Calculated properties

Q: What does v2-sregTM give for the (100) surface of CaCo2SiP (space group I4mm) (7.6 Å film)?
A: The work function Φ is 4.19 eV.

Task: estimate the MACE-MPA-0 (machine-learned potential) result for AlInV2O8 (space group C2/m).
Answer: Hill-averaged shear modulus G_H 50.14 GPa, Hill-averaged Young's modulus 126.3 GPa, highest zone-center phonon frequency of the computed cell 907.9 cm-1, alloy formation enthalpy from the Cmcm parent compounds InVO4 and AlVO4 0.834 meV/atom, ν_H 0.260 and longitudinal sound velocity v_l (polycrystalline) 6.216 km/s

Task: estimate the HSE result for the Nb_i^{0} defect in Nb2PdSe6 (space group C2/m) (27-atom host supercell, chemical potentials taken from the elemental phases) (remark: doubtful: it includes the strain energy of another functional's geometry).
Answer: energy of formation 0.59 eV

Task: estimate the HSE result for a CCuNb2S2(11-20) slab (space group P3m1) (8.3 Å slab) (remark: doubtful: it includes the strain energy of another functional's geometry).
Answer: γ_surf 1.41 J m-2

Task: estimate the rev-vdW-DF2 result for HfS4Se8Sn2Zr3 (space group Cm) (remark: doubtful: the gap is so narrow that the bands may be inverted).
Answer: hole conductivity effective mass (directional harmonic mean) 0.268 m_0

Q: What does GGA-PBEsol give for a Co4Ni5(001) slab (space group I4/mmm) (5.2 Å slab)?
A: The average DOS within approximately ±0.2 eV of the Fermi level is 1.382 states/eV per atom, the spin polarization ratio near the Fermi energy is -72.29 % and the largest local spin magnetic moment μ_spin is 1.912 μB.

Task: estimate the r²SCAN result for a neutral O interstitial in Fr2CuF6 (space group Fm-3m) (36-atom cell) (remark: doubtful: the cells may differ in a second way, such as a distortion that only some of them made, so their differences needn't come from the stated change).
Answer: average DOS within approximately ±0.4 eV of the Fermi level 0.267 states/eV per atom

Q: What does HISS give for an AsBaGaRh2(100) slab (space group I4mm) (8.4 Å slab)?
A: The average DOS within approximately ±0.2 eV of the Fermi level is 0.375 states/eV per atom.